Computed values

Task: estimate the r²SCAN+rVV10 result for P63/mmc Pr(0001) on Cmc21 Si2N2O(010).
Answer: shortest nearest-neighbor distance across the interface 2.41 Å and interface dipole Δ -0.929 eV

Task: estimate the r²SCAN+rVV10 result for the cubic C (111)/hexagonal BaAgP (11-20) interface, fit 3.
Answer: shortest nearest-neighbor distance across the interface 1.96 Å

Task: estimate the r²SCAN+rVV10 result for Fm-3m TiN(100) on P-3m1 Hf2N2S(0001).
Answer: shortest nearest-neighbor distance across the interface 2.09 Å and interface dipole Δ -1.48 eV

Task: estimate the r²SCAN+rVV10 result for the NaCl-type LuN (100)/cubic Si (111) interface, fit 3.
Answer: shortest nearest-neighbor distance across the interface 1.81 Å

Task: estimate the r²SCAN+rVV10 result for the monoclinic TaAs2 (20-1)/rhombohedral SrNiF6 (10-10) interface.
Answer: shortest nearest-neighbor distance across the interface 1.79 Å and interface dipole Δ -2.26 eV

Q: What does r²SCAN+rVV10 give for the hexagonal Nb2GaC (0001)/rhombohedral RbErS2 (0001) interface?
A: The shortest nearest-neighbor distance across the interface is 3.71 Å and the interface dipole Δ is 3.15 eV.

Q: What does r²SCAN+rVV10 give for the cubic HfN (100)/rhombohedral CuAlO2 (01-12) interface?
A: The shortest nearest-neighbor distance across the interface is 2.10 Å and the interface dipole Δ is -1.11 eV.

Q: What does r²SCAN+rVV10 give for the tetragonal Pt2Si (101)/eulytine-type Bi4Ge3O12 (110) interface?
A: The shortest nearest-neighbor distance across the interface is 1.64 Å and the interface dipole Δ is -0.242 eV.

Task: estimate the r²SCAN+rVV10 result for the 1T-PtTe2 (0001)/t-ZrO2 (101) interface.
Answer: shortest nearest-neighbor distance across the interface 2.95 Å and interface dipole Δ -0.0871 eV

Q: What does r²SCAN+rVV10 give for the trigonal TiSe2 (0001)/monoclinic CuNbO3 (021) interface?
A: The shortest nearest-neighbor distance across the interface is 2.66 Å and the interface dipole Δ is -0.125 eV.

Task: estimate the r²SCAN+rVV10 result for the D019 Ti3Al (0001)/tetragonal LaOF (100) interface, fit 2.
Answer: shortest nearest-neighbor distance across the interface 1.92 Å and interface dipole Δ 2.94 eV

Task: estimate the r²SCAN+rVV10 result for the rutile-type IrO2 (100)/cubic CaO (100) interface.
Answer: shortest nearest-neighbor distance across the interface 2.39 Å and interface dipole Δ 1.73 eV